When the (11-20) face of ordered Cd0.5Zn0.5O (space group R3m) (10.1 Å film) is calculated with PBE+D3(BJ), the EA is 4.7 eV. We ran r²SCAN on the (001) face of InCl (space group Cmcm) (11.3 Å film) and found that its EA is 3.2 eV. When an atomically thin sheet of PtS2 (space group P-3m1) (2 layers) is calculated with rSCAN, the EA is 4.9 eV. We ran TPSS on an atomically thin sheet of CdTeMoO6 (space group P-421m) (1 layer) and found that its EA is 4.8 eV. We ran GGA-PBEsol on the (100) face of KAuS (space group Cmcm) (6.3 Å film) and found that its EA is 2.6 eV. When the (10-10) face of 2H-CuGaO2 (space group P63/mmc) (7.6 Å film) is calculated with DFT-LDA, the EA is 4.5 eV. When the (100) face of ordered Ge0.5Si0.5O2 (space group Cmmm) (15.3 Å film) is calculated with PBEsol+D3(BJ), the EA is 5.6 eV. We ran optB88-vdW on the (100) face of ordered Sr0.5Ca0.5H2 (space group Pmn21) (3.7 Å film) and found that its EA is 1.6 eV. We ran revPBE on the (110) face of BiTaO4 (space group I41/amd) (5.3 Å film) and found that its EA is 4.2 eV. We ran GGA-PBE on the (100) surface of Al6P3Sb2As (space group C2) (6.1 Å film) and found that its EA is 4.9 eV. We ran GGA-PBE on the (10-10) face of wurtzite InAs (14.9 Å film) and found that its EA is 4.4 eV. Experimentally, InAs (F-43m) has an electron affinity of 4.88 eV. When the (11-20) face of Al5P3N2 (space group R3m) (7.2 Å film) is calculated with GGA-PBE, the EA is 3.9 eV. When the (11-20) face of ZnSiN2 (space group R3m) (6.1 Å film) is calculated with GGA-PBEsol, the EA is 4.3 eV. When an atomically thin sheet of Bi2SSeTe (space group R3m) (1 layer) is calculated with PBE+D3(BJ) (remark: doubtful), the EA is 4.9 eV. When the (001) face of CdCl2 (space group Pnnm) (5.8 Å film) is calculated with r²SCAN, the EA is 4.5 eV. We ran GGA-PBEsol on an atomically thin sheet of Al4Ga2Se5S and found that its EA is 3.9 eV.